Crystal & Symmetry & Case & Functional & Surface energy γ [J/m2] \\
\hline
Ca3TeO6 & P21/c & (011) surface & r2SCAN+rVV10 & 1.5 \\
cesium silver fluoride (Cs2AgF6) & I4/mmm & (301) facet & r2SCAN meta-GGA & 0.2 \\
NaBeAsO4 & I-4 & (100) surface & r2SCAN meta-GGA & 0.8 \\
strontium calcium phosphide (Sr2CaP4) & Fdd2 & (100) facet & r2SCAN meta-GGA & 0.7 \\